Formula & System & Functional & Remark & Result \\
\hline
clean hexagonal 4H-SiC(11-20) & surface Si atom (bonded to 3 C, and to Cl of the adsorbate; 0.1 Å below the adsorbate-free surface's top heavy atom; one of 2 alike) beside reacted SiH2Cl2 (split into ClH2Si (on C and Si) and Cl (on Si)), surface coverage 0.93 nm⁻² & r2SCAN+rVV10 & other products may be lower & shortest bond length Si-C 1.76 Å; longest bond length Si-C 1.88 Å; bond length Si-Cl (to the adsorbate) 2.36 Å \\
OH-terminated m-ZrO2(001) (7.5 bridging OH nm⁻²) & Si atom (in C3H9Si; bonded to 3 C, and to O of the surface) of reacted SiMe3Cl (split into C3H9Si (on O) and Cl (on Zr)), surface coverage 0.93 nm⁻² & r2SCAN+rVV10 & other products may be lower & shortest bond length Si-C 1.87 Å; longest bond length Si-C 1.88 Å; bond length Si-O (to the surface) 1.70 Å; height above the adsorbate-free surface's top heavy atom 1.6 Å \\